Calculated properties

[HSE] MgZnO2 (Pna21): calculated band gap = 3.92 eV; vs experiment: Mg0.5Zn0.5O (alloy): band gap 4.5 eV (film)